DFT-r2SCAN run on AuAl2 (Fm-3m, No. 225), boron hopping between interstitial positions, B on the Au site with that atom kicked out in the ground state, at the highest saddle point for 3D diffusion, where B has 6 Al and 2 Au neighbors finished: Bader charge of B = -1.24 e, Bader volume of B = 15.2 Å³
HSE06 on r2SCAN geometries run on amorphous mixed oxide of indium, gallium and zinc in the atomic proportions 1:2:1, O atom (bonded to 2 Ga and 1 Zn; 3.49 Å from the defect) at interstitial H (charge -1; as a hydroxyl; nearest metals Zn at 2.3 Å, Zn at 2.4 Å, Ga at 2.6 Å, Zn at 2.8 Å and Ga at 3.1 Å) (remark: such values missed their lab check; a learned potential made the glass; metals trap two of the electrons, and in HSE06 such forms are almost never as stable as charge +1) finished: quadrupole coupling C_Q of ¹⁷O = 4.26 MHz
DFT-r2SCAN run on bixbyite In2O3 (Ia-3, No. 206), chromium hopping between interstitial positions, path: the lowest for long-range travel, charge +3 (remark: depends on the cell's size; a rival form or path lies close; the supercell may bias an open shell's anisotropy; not checked against measurements) finished: lowest principal value of the saddle's elastic dipole less the ground state's orientation average (positive if it expands the crystal) = -9.6 eV, middle principal value of the saddle's elastic dipole less the ground state's orientation average (positive if it expands the crystal) = 11.2 eV, highest principal value of the saddle's elastic dipole less the ground state's orientation average (positive if it expands the crystal) = 15.2 eV
DFT-r2SCAN run on H interstitial near Si3N4 on both polar faces of GaN, 3.7 Å into the GaN from interface 1, the Ga face, (0001), of GaN against Si3N4, bonded to 1 N at charge +1, bonded to 2 Ga at charge -1, Fermi level at the VBM of GaN, against H2 molecules (remark: one site in one model; its depth differs with its charge; not checked against measurements) finished: formation energy (charge -1) = 4.26 eV